First-principles data

HSE06-D3(BJ)//r²SCAN+rVV10 predicts that the reaction O-[C3H9Si]* + Mn(iPr-amd)2 → O-Mn(iPr-amd)* + [C3H9Si]iPr-amd (Mn(iPr-amd)2 = bis(N,N'-diisopropylacetamidinato)manganese) at a full inhibitor layer of (dimethylamino)trimethylsilane (bound by SiMe3(NMe2) + H* → SiC3H9* + C2H7N; 2.8 per nm²), less one molecule per cell, on amorphous SiO2 with 4.1 OH/nm² (A = 1.45 nm² per cell) (remark: not checked against measurements; a higher saddle may lie on the way; an unconfirmed saddle; crowded by its periodic images; one patch of a glass that a learned potential made; the slab has a lower form) has an activation energy Ea referenced to the adsorbed state of 3.16 eV.
ωB97M-V//r²SCAN+rVV10 predicts that the reaction Ge-H* + SiH3Cl → Ge-Cl* + SiH4 on Si0.5Ge0.5(100)-2×1 surface with one hydrogen atom bonded to each end of every dimer (A = 1.22 nm² per cell) (remark: r2SCAN+rVV10 missed its lab check on barriers; one random arrangement of the alloy) has an activation energy Ea referenced to the adsorbed state of 1.72 eV and an apparent barrier (transition state vs. separated reactants) of 1.37 eV.
r²SCAN+rVV10 predicts that the reaction CCTBA → C12H9Co2O6* + H* (by C-H scission; CCTBA = dicobalt hexacarbonyl tert-butylacetylene) on bare Co(0001) (1.47 nm² cell) (remark: this method missed its lab check on barriers) has an activation energy Ea referenced to the adsorbed state of 0.39 eV and an apparent barrier (transition state vs. separated reactants) of -4.19 eV.
rev-vdW-DF2//r²SCAN+rVV10 predicts that the reaction Ru(EtCp)(NC4H4) → C11H12NRu* + H* (by C-H scission, on the surface's metal atoms; Ru(EtCp)(NC4H4) = (ethylcyclopentadienyl)(pyrrolyl)ruthenium) at a full inhibitor layer of acetic acid (bound by AcOH → C2H3O2* + ½ H2; 5.6 per nm²), less one molecule per cell, on TiN (100), bare (A = 1.78 nm² per cell) (remark: not checked against measurements; from a constrained structure, not a true saddle; its electronic state is in doubt) has an activation energy Ea referenced to the adsorbed state of 1.65 eV.
r²SCAN+rVV10 gives the reaction C2H5S* → C2H4 + SH* at a full inhibitor layer of ethanethiol (bound by EtSH → C2H5S* + ½ H2; 6.1 per nm²) on clean (111) facet of Cu (A = 1.48 nm² per cell) (remark: this method missed its lab check on layers' densities and losses; a lower path may exist) a reaction barrier of 1.74 eV.
optB88-vdW//r²SCAN+rVV10 gives the reaction Ru(dmbd)(CO)2* + H2 → Ru(dmbd)(CO)2(H2) (which leaves the surface) on a-HfO2 with 6.7 OH groups per nm² after chemisorption of Ru(DMBD)(CO)3 as Ru(DMBD)(CO)2* with loss of CO (A = 1.19 nm² per cell) (remark: not checked against measurements; one patch of a glass that a learned potential made; the precursor's own reaction is doubtful) an activation energy Ea referenced to the adsorbed state of 0.65 eV, a reaction energy from the separated reactants to the adsorbed products of 0.09 eV and a desorption energy of the gaseous by-product of 0.91 eV.
HSE06-D3(BJ)//r²SCAN+rVV10 predicts that the reaction C4H11O3Si* + H2O → Si(nBu)(OH)3 + OH* at a full inhibitor layer of butyltrihydroxysilane (bound by Si(nBu)(OH)3 + NH2* → SiC4H11O3* + NH3; 3.4 per nm²) on non-crystalline Si3N4 with 4.3 surface NH2 and 4.3 surface NH per square nanometer (A = 1.16 nm² per cell) (remark: r2SCAN+rVV10 missed its lab check on layers' densities and losses; its edge-sharing tetrahedra may be unusually reactive; one patch of a glass that a learned potential made; the slab has a lower form) has an activation energy Ea referenced to the adsorbed state of 1.83 eV, an apparent barrier (transition state vs. separated reactants) of 1.36 eV, a reaction energy from the separated reactants to the adsorbed products of 0.20 eV, a reaction energy to the fully separated products, referenced to the separated reactants of 1.43 eV and a desorption energy of the gaseous by-product of 1.23 eV.
HSE06-D3(BJ)//r²SCAN+rVV10 gives the reaction Ru(tmm)(CO)3 → Ru(tmm)(CO)2* + CO (Ru(tmm)(CO)3 = tricarbonyl(trimethylenemethane)ruthenium) on Si(100)-(2×1):OH,H (one pair per dimer, OH confined to one side of the dimer row) (A = 1.18 nm² per cell) (remark: r2SCAN+rVV10 missed its lab check on barriers) an activation energy Ea referenced to the adsorbed state of 1.77 eV and an apparent barrier (transition state vs. separated reactants) of 1.15 eV.
rev-vdW-DF2//r²SCAN+rVV10 gives the reaction MoF6 → MoF6* (between the inhibitors) at a full inhibitor layer of trimethoxy(propyl)silane (bound by Si(nPr)(OMe)3 → SiC5H13O2* + CH2O* + ½ H2; 2.0 per nm²) on clean (110) facet of Mo (A = 1.54 nm² per cell) (remark: not checked against measurements; the adsorbed precursor is ionized, so this holds only at about one per cell; the top may be a constrained point on the way into the layer) an activation energy Ea referenced to the adsorbed state of 0.32 eV.
RPBE//r²SCAN+rVV10 gives the reaction Hf(MeCp)2Me(OMe) → Hf(MeCp)2(OMe)* + Me* (Hf(MeCp)2Me(OMe) = methoxo(methyl)bis(methylcyclopentadienyl)hafnium) on NiAl (110), bare (A = 0.92 nm² per cell) (remark: r2SCAN+rVV10 missed its lab check on barriers) an activation energy Ea referenced to the adsorbed state of 1.50 eV and an apparent barrier (transition state vs. separated reactants) of 2.09 eV.
HSE06-D3(BJ)//r²SCAN+rVV10 gives the reaction O-H* + MoCp2H2 → O-MoH(C5H5)2* + H2 (MoCp2H2 = bis(cyclopentadienyl)dihydridomolybdenum) on amorphous Ta2O5 with 4.7 OH/nm² (A = 1.27 nm² per cell) (remark: r2SCAN+rVV10 missed its lab check on barriers; a lower path may exist; a structure isn't fully relaxed; one patch of a glass that a learned potential made; the slab has a lower form) an activation energy Ea referenced to the adsorbed state of 1.63 eV and an apparent barrier (transition state vs. separated reactants) of 0.03 eV.
RPBE//r²SCAN+rVV10 gives the reaction aniline → NHPh* + H* (by N-H scission, with the H going to the surface's N) on pristine cubic TaN(100), distorted (A = 1.54 nm² per cell) (remark: r2SCAN+rVV10 missed its lab check on barriers; a structure isn't fully relaxed; its electronic state is in doubt; the ideal slab's distortion is peculiar to this cell) an activation energy Ea referenced to the adsorbed state of 1.00 eV and an apparent barrier (transition state vs. separated reactants) of 0.73 eV.
rev-vdW-DF2//r²SCAN+rVV10 gives the reaction Ru(EtCp)2 → Ru(EtCp)* + EtCp* (Ru(EtCp)2 = bis(ethylcyclopentadienyl)ruthenium) at a full inhibitor layer of aniline (bound by aniline → C6H6N* + ½ H2; 3.3 per nm²) on bare Ru(10-10) (0.92 nm² cell) (remark: not checked against measurements; crowded by its periodic images; from a constrained structure, not a true saddle; its electronic state is in doubt; r2SCAN+rVV10's magnetism here may be an artefact; the inhibitors move aside, over an unknown barrier) an activation energy Ea referenced to the adsorbed state of 5.74 eV.
HSE06-D3(BJ)//r²SCAN+rVV10 gives the reaction Mo(PhEt)(PhEt·H)* + H2 → Mo(PhEt·H)(H2)* + PhEt on a-Al2O3 at 7.2 OH nm⁻² with surface-bound O-Mo(PhEt)(PhEt·H)* from the bis(ethylbenzene)molybdenum + O-H* step that moves H onto a PhEt ring (A = 2.22 nm² per cell) (remark: not checked against measurements; a lower path may exist; one patch of a glass that a learned potential made; the slab has a lower form) an activation energy Ea referenced to the adsorbed state of 1.18 eV and an apparent barrier (transition state vs. separated reactants) of 1.10 eV.
HSE06-D3(BJ)//r²SCAN+rVV10 predicts that the reaction Mo(cht)(CO)2* + H2 → Mo(cht)(CO)(H2)* + CO on AlN(0001), with NH2 on three in four of the top Al atoms and NH3 on the rest, carrying the product of Mo(cht)(CO)3 → Mo(cht)(CO)2* + CO (A = 1.00 nm² per cell) (remark: not checked against measurements; the ligand could probably leave far faster unaided; the polar slab has an unscreened field) has an activation energy Ea referenced to the adsorbed state of 1.90 eV and an apparent barrier (transition state vs. separated reactants) of 1.80 eV.
RPBE//r²SCAN+rVV10 predicts that the reaction HfCp(NMe2)3 → Hf(NMe2)3* + C5H5* (HfCp(NMe2)3 = (cyclopentadienyl)tris(dimethylamido)hafnium) on bare W-terminated (0001) WC (A = 0.88 nm² per cell) (remark: r2SCAN+rVV10 missed its lab check on barriers; a higher saddle may lie on the way; crowded by its periodic images) has an activation energy Ea referenced to the adsorbed state of 1.65 eV and an apparent barrier (transition state vs. separated reactants) of 2.04 eV.